Simulation summary

r2SCAN meta-GGA predicts that Sc at the Zr position in monoclinic ZrO2 (space group P21/c) (charge -1) has a Bader charge of Zr (one atom 3.5 Å from the defect's centre) of 2.66 e, a Bader charge of Zr (one atom 3.6 Å from the defect's centre) of 2.65 e, a Bader charge of O (one atom 3.6 Å from the defect's centre) of -1.30 e and a Bader charge of Zr (one atom 3.9 Å from the defect's centre) of 2.65 e.